[r2SCAN] diffusion of the Si vacancy along the coincidence interface of tetragonal MoSi2(110) with Ti-terminated TiN(111), matched at 4:9 surface cells, rotated by 0.1°, TiN strained by 0.9% and 0.6% (remark: this method missed its lab check; an idealized interface): segregation energy relative to the same defect in bulk MoSi₂ (negative = favourable) = -1.53 eV
[PBEsol] diffusion of the Mo vacancy along the coincidence interface of tetragonal MoSi2(110) with bcc Ta(110), matched at 3:7 surface cells, rotated by 24.7°, Ta strained by 1.4% and -3.1% (remark: the same calculation in r2SCAN missed its lab check; an idealized interface): segregation energy relative to the same defect in bulk MoSi₂ (negative = favourable) = -1.03 eV